crystal & space group & case & theory & remark & highest Γ-point phonon frequency [1/cm] \\
\hline
CdAl$_{2}$B$_{6}$ & P6/mmm & - & SG4 & without LO-TO splitting & 926 \\
Sc$_{3}$Zn$_{4}$Si$_{4}$ & Immm & - & PET-OMat-S (machine-learned potential) & without LO-TO splitting & 360 \\
La$_{2}$RhPt$_{3}$Si$_{4}$ & P$\bar{4}$m2 & - & PET-OMAD-S (machine-learned potential) & without LO-TO splitting & 339 \\
ScMnSi & P4/nmm & - & GGA-PBEsol & without LO-TO splitting & 382 \\
SrGaSiH & P3m1 & - & GGA-PBEsol & without LO-TO splitting & 1108 \\
FrKCuAuTe$_{2}$ & P3m1 & - & PET-MAD-S 1.6 (machine-learned potential) & without LO-TO splitting & 143 \\
C$_{6}$H$_{8}$As$_{2}$ & P2$_{1}$/c & - & rVV10 & without LO-TO splitting & 3015 \\
cooperite (PtS) & - & under biaxial strain of +0.75% in the (001) plane & PET-OMAD-S (machine-learned potential) & without LO-TO splitting & 459 \\
KLi$_{3}$S$_{2}$ & R$\bar{3}$m & - & GGA-PBEsol & without LO-TO splitting & 457 \\
Cd$_{6}$S$_{5}$Se & P31m & - & PET-OMat-S (machine-learned potential) & without LO-TO splitting & 275 \\
Pb$_{2}$La$_{2}$ZnW$_{2}$O$_{12}$ & R$\bar{3}$ & - & CHGNet 0.3.0 (machine-learned potential) & without LO-TO splitting & 724 \\
MoAlF$_{6}$ & Fm$\bar{3}$m & - & MACE-MPA-0 (machine-learned potential) & without LO-TO splitting & 644 \\